Computed values

Formula; Symmetry; System; Method; Remark; Highest-frequency Γ mode without LO–TO splitting [cm^-1]
BaEu4Y; P4/mmm; -; PET-OMat-S (machine-learned potential); without LO-TO splitting; 100
In₂Al₂NP₃; Amm2; -3% biaxial strain in the (001) plane; MACE-MPA-0+D3(BJ) (machine-learned potential); without LO-TO splitting; 595